According to PET-OMAD-S (machine-learned potential), cesium thallium trichloride (space group #225) has a volume of 33.6 Å³/atom.